## gaseous Rh(Me-amd)(C2H4)⁻, doublet, anion of: (N,N'-dimethylacetamidinato)(ethylene)rhodium
ωB97X-D3(BJ) results
Rh-N distance (center to ligand): 2.237 Å
Rh-C distance (center to ligand): 2.054 Å
C2H4-Rh-N angle: 150 degrees
N-Rh-N angle: 59 degrees

## Ir(CH3NC(CH2)NCH3)(CO)2 adsorbed on Si-terminated IrSi(011) (axes b < a < c)
rev-vdW-DF2 results
remark: this method missed its lab check
formation energy (against Ir(s), CH4(g), NH3(g), H2O(g) and H2(g)): 6.01 eV

## low-density a-InGaZnO4 (ρ = 5.53 g/cm³), O atom (bonded to 2 In and 1 Ga; 2.75 Å from the defect) at interstitial H (charge +1; as a hydroxyl; nearest metals Zn at 2.4 Å, In at 2.6 Å, In at 2.7 Å, Ga at 2.9 Å and In at 3.4 Å)
r2SCAN results
remark: such values missed their lab check; a learned potential made the glass; includes a lasting rearrangement of the glass
quadrupole coupling C_Q of ¹⁷O: 4.55 MHz
field-gradient asymmetry η: 0.19

## adsorbed SiH2 on hydroxylated anatase-TiO2(001), 4.7 terminal OH/nm², coverage 0.78 per nm², intact
rev-vdW-DF2//r²SCAN+rVV10 results
remark: not checked against measurements; the gap nearly closes, so it's sensitive to the cell and method; the real surface's reconstruction is left out; a bond of the surface opens
adsorption energy (negative if bound): -4.02 eV

## Cu [Fm-3m], interstitial O, in the lowest form on its migration path
PBEsol results
remark: this method missed its lab check
isotropic principal value of the elastic dipole (positive if it expands the crystal): 11.4 eV

## the gas-phase dissociative electron attachment e⁻ + SnMe2(NMe2) → SnMe(NMe2)⁻ + CH3
ωB97M-V//ωB97X-D3(BJ) results
remark: not checked against measurements
thermochemical threshold energy at 0 K: 0.80 eV

## WCl5 adsorbed on hydroxylated α-Al2O3(0001), with 15.3 bridging OH per nm², coverage 0.73 per nm², intact
ωB97M-V//r²SCAN+rVV10 results
remark: not checked against measurements; at best metastable, as a reacted form is lower in r2SCAN+rVV10; a bond of the surface opens
adsorption energy (negative if bound): -1.33 eV

## reaction Rh(EtCp)(cod)* + O* → Rh(cyclo[C(CHCH3)CHCHCHCH])(cod)* + OH* on Rh(111), cod: 1,5-cyclooctadiene
optB88-vdW//rev-vdW-DF2 results
remark: this method puts whole depositions too far uphill
reaction energy (each species adsorbed separately): -1.52 eV

## gaseous FeCpEt(CO), name: carbonyl(cyclopentadienyl)(ethyl)iron
B2GP-PLYP-D3(BJ)//ωB97X-D3(BJ) results
remark: not checked against measurements; spin-contaminated
anion vertical detachment energy (the anion is rearranged): 0.52 eV

## gas-phase dissociation GeMe2(vinyl) → GeMe2 + C2H3
CCSD(T)//ωB97X-D3(BJ) results
remark: not checked against measurements; a structure keeps a stray imaginary mode
bond dissociation energy at 0 K: 2.48 eV

## filled beta-Mn-type Mo3Ni2N, r2SCAN structure
r²SCAN with spin–orbit coupling + Boltzmann transport with a constant mean free path results
remark: not checked against measurements
transverse orbital magnetoresistance Δρ/ρ (averaged over three axes, with field times mean free path at 100 T nm): 3.4 %
transverse orbital magnetoresistance Δρ/ρ (averaged over three axes, with field times mean free path at 1000 T nm): 73 %
longitudinal orbital magnetoresistance Δρ/ρ (averaged over three axes, with field times mean free path at 100 T nm): 1.6 %
longitudinal orbital magnetoresistance Δρ/ρ (averaged over three axes, with field times mean free path at 1000 T nm): 20 %

## wz-AlN:Ca,Sn with 16.7% Ca and 16.7% Sn as percentages of all cation sites, stress-free, one quasi-random Al32Ca8Sn8N48 cell
r2SCAN results
remark: not checked against measurements
lattice constant a: 3.280 Å
lattice constant c: 5.233 Å

## α-cristobalite SiO2(101) with 4.9 single silanols per nm², C atom (in C3H9O3Si; bonded to 3 H and O; one of 3 alike) of the adsorbed product of the step O-H* + SiPh(OMe)3 → O-Si(OMe)3* + C6H6, coverage 0.61 per nm²
PBEsol ΔSCF on r²SCAN+rVV10 geometries results
remark: its lab check passed, but had no case like this; the product may have lower forms
core-level C 1s binding energy (from the vacuum level of the adsorbate-free surface, calibrated to one measured line): 292.32 eV

## gaseous HfCl(OEt), name: chloro(ethoxo)hafnium
binary-encounter-Bethe (BEB) theory on Hartree-Fock orbitals with an ωB97M-V threshold results
remark: not checked against measurements; Hartree-Fock's electronic state may differ from DFT's; the spin-orbit correction may lower a closed shell slightly too much
total electron-impact ionization cross section at 50 eV: 13.9 Å²
total electron-impact ionization cross section at 70 eV: 14.5 Å²
total electron-impact ionization cross section at 100 eV: 14.0 Å²
total electron-impact ionization cross section at 200 eV: 11.1 Å²
total electron-impact ionization cross section at 500 eV: 6.48 Å²
total electron-impact ionization cross section at 1000 eV: 3.93 Å²

## LiTaO3 (lithium tantalate) [R3c], LiNbO3-type structure, in shear on (01-12) along [01-1-1], other stresses relaxed
HSE06 on r²SCAN geometries results
remark: the same calculation in r2SCAN missed its lab check
ideal shear strength (estimated at r2SCAN's peak strain): 10.6 GPa

## gaseous IrF3⁺, cation of: iridium trifluoride
ωB97M-V//ωB97X-D3(BJ) results
remark: a ground state's spin is unsure
ground-state spin multiplicity: 2

## gas-phase DEA channel MoO(OH)2 + e⁻ → MoO(OH) + OH⁻
PBE0-D3(BJ)//ωB97X-D3(BJ) results
remark: not checked against measurements; a ground state's spin is unsure
thermochemical threshold energy at 0 K: 2.70 eV

## amorphous HfO2 with 6.7 OH/nm², reaction HfCl4 → HfCl3* + Cl* at a full inhibitor layer of bis(dimethylamino)dimethylsilane (bound by SiMe2(NMe2)2 + H* → SiC4H12N* + C2H7N; 1.7 per nm²), less one molecule per cell,, 1.19 nm² cell
ωB97M-V//r²SCAN+rVV10 results
remark: not checked against measurements; one patch of a glass that a learned potential made
transition-state energy (relative to the separated reactants): -2.07 eV
activation barrier (from the adsorbed state): 0.16 eV
shift of the transition-state energy by the inhibitor (inhibited less uninhibited surface, each at its best site): 0.47 eV
reaction energy (from the separated reactants to the adsorbed products): -2.50 eV

## the reaction Mo(NH3)Cl4* → Mo(HCl)(NH2)Cl3* on Mo/N-terminated β-Mo2N(001)
harmonic transition-state theory on rev-vdW-DF2 results
remark: this method missed its lab check on barriers
log10 of the forward rate constant in s⁻¹ (200 °C): -0.7
log10 of the forward rate constant in s⁻¹ (300 °C): 1.5
log10 of the forward rate constant in s⁻¹ (400 °C): 3.1
log10 of the backward rate constant in s⁻¹ (300 °C): 10.5

## gaseous CuCp(CO)⁺, doublet, cation of: carbonyl(cyclopentadienyl)copper
ωB97X-D3(BJ) results
zero-point energy: 2.409 eV

## clean Al(111) surface, band of the Mo-O stretch of O bonded to Mo (one mode per cell) at the reacting site after the step MoOCl4 → MoOCl3* + Cl*, 1.1 nm² cell
PBEsol results
remark: the product may have lower forms
mean length of the stretching bonds: 1.677 Å

## antipolar orthorhombic (Pbca) Hf0.5Zr0.5O2 with Ba on 6.25% of the cation sites and compensating vacancies on 3.12% of the O sites, stress-free, one quasi-random Hf15Zr15Ba2O62 cell
r²SCAN+rVV10 results
remark: not checked against measurements
shortest edge of the pseudocubic cell: 5.008 Å
middle edge of the pseudocubic cell: 5.129 Å
longest edge of the pseudocubic cell: 5.287 Å

## wz-AlN:Zn,W with 6.25% Zn and 2.08% W as percentages of all cation sites, stress-free, one quasi-random Al44Zn3WN48 cell
r²SCAN+rVV10 results
mean Bader charge of Al: 2.50 e
mean Bader charge of Zn: 1.10 e
mean Bader charge of W: 2.51 e
mean Bader charge of N: -2.41 e

## the gas-phase dissociative ionization e⁻ + SeHEt → SeH⁺ + C2H5 + 2 e⁻
r²SCAN-D4//ωB97X-D3(BJ) results
remark: not checked against measurements
thermochemical threshold energy at 0 K: 12.25 eV

## gas-phase reaction Se(NHMe)2 → Se(NHMe) + NHMe
PBE0-D3(BJ) results
remark: not checked against measurements
bond dissociation enthalpy at 298 K: 200.6 kJ/mol
reaction entropy at 298 K and 1 bar: 188 J/(mol K)

## β-Si3N4 [P63/m], C on Si's site next to Hf on Si's site, charge 0, C1 but nearly Cs symmetry, local vibrational mode: the highest of 2, mainly a stretch of N-C
r2SCAN results
share of the mode's kinetic energy (on the defect's C): 0.59
share of the mode's kinetic energy (on an N 1.35 Å from the defect's C): 0.32
angle of the motion from the c axis (for the defect's C): 90 degrees

## As(HPO4)(OH)2⁻ (aq), trigonal pyramidal, singlet, ligand bound by 1 phosphoryl O, protonated at phosphoryl O; ligand, in any protonation state: phosphate
ωB97M-V/SMD//B3LYP-D4 with no outer waters results
HOMO energy: -10.176 eV
LUMO energy (may be a diffuse state): 1.068 eV
continuum solvation energy: -320.7 kJ/mol
dipole moment (about the center of mass): 15.01 D

## gas-phase reaction MoOBr3 + SiH4 → Mo(O)HBr2 + SiH3Br
ωB97M(2)//PBE0-D3(BJ) results
remark: not checked against measurements
activation enthalpy at 298 K (one step, from separated reactants): 57.5 kJ/mol

## TiH(NH2)F adsorbed on N/Ti-terminated TiN(100)
rev-vdW-DF2 results
net Bader charge on the adsorbate: -0.25 e
work function change on adsorption (one adsorbate per 1.07 nm²): -0.02 eV
highest harmonic wavenumber of the adsorbate: 3437 cm-1

## monoclinic (P21/c) HfO2 with Zr on 25% of the cation sites, with the dopants filling adjacent cation planes in turn, normal to the polar phase's a axis, stress-free, Hf24Zr8O64 cell
PBEsol results
shortest edge of the pseudocubic cell: 5.106 Å
middle edge of the pseudocubic cell: 5.183 Å
longest edge of the pseudocubic cell: 5.280 Å

## gaseous chlorine monofluoride (ClF), F atom (bonded to Cl), isolated molecule
PBEsol ΔSCF on r²SCAN+rVV10 geometries results
core-level F 1s binding energy (from the vacuum level, calibrated to one measured line): 694.51 eV
core-level F 1s binding-energy shift (relative to F bonded to H in gaseous HF): 0.20 eV

## Si(100)-(2×1), with one Br on each dimer atom, one impact of a neutral 35 eV Ar atom, incident along the normal, aimed at a point 0.1 Å from the highest Si atom, on a line that passes 0.77 Å from Br 2.1 Å above the top and 0.10 Å from Si at the top, slab at 0 K
PBEsol on r²SCAN geometries results
remark: not checked against measurements; a longer run might end differently; one trajectory, not a mean
lasting energy change (of the relaxed slab and whatever left it, at rest, over the untouched slab and the free projectile): 1.97 eV